First-principles data

When Hf diffusion along the Σ11 (113)[1-10] symmetric tilt grain boundary in fcc Rh is calculated with r2SCAN (remark: this method missed its lab check), the migration barrier of the pair of substitutional Hf and a vacancy on Rh sites (along [1-10]) is 1.45 eV and the migration barrier of the pair of substitutional Hf and a vacancy on Rh sites (along [33-2]) is 2.26 eV.